Calculated properties

Au3Sn6BiSb2 (gold tin bismuth antimonide) (C2/m, no. 12); r2SCAN+SOC (remark: doubtful: it includes the strain energy of another functional's geometry); energy of mixing from AuSn2Sb and AuSn2Bi in the R-3m structure: 3.184 meV/atom